With PET-MAD-S 1.6 (machine-learned potential), we obtain for V_P[0] in Al2In2N3P (space group Cm) (supercell size: 32 atoms, reference: pure elements) an E_f of 2.40 eV.